Simulation summary

formula & system & method & partial charge of the reacting Ti atom at the transition state from Bader analysis [e] & partial charge of the reacting O atom at the transition state from Bader analysis [e] & partial charge of the reacting Mo atom at the transition state from Bader analysis [e] & partial charge of the reacting Cl atom at the transition state from Bader analysis [e] \\
\hline
pristine TiN(100) & reaction [C2H5O]* + MoO2Cl2 → Cl* + [C2H5O]MoO2Cl at a full inhibitor layer of ethanol (bound by EtOH → C2H5O* + ½ H2; 6.7 per nm²), 1.78 nm² cell & r2SCAN+rVV10 & 1.92 & -1.13 & 2.29 & -0.64 \\